{"compound": "bare TiN(100)", "system": "surface Ti atom (bonded to 5 N and H, and to Si of the adsorbate; 0.1 Å below the adsorbate-free surface's top heavy atom) beside the adsorbed product of the step SiH3(NiPr2) → SiH3* + NiPr2*, coverage 0.86 per nm²", "method": "r²SCAN+rVV10", "remark": "the product may have lower forms", "min. Ti-N bond distance [Å]": 2.07, "maximum Ti–N bond length [Å]": 2.13, "d(Ti–H) [Å]": 2.07, "Ti–Si(ads) bond length [Å]": 3.03}